DFT results

Within SOGGA11, V substituting for Ti in HfTiN2O (I4mm) (1 in 5) is found to have an energy of substitution of 1.91 eV.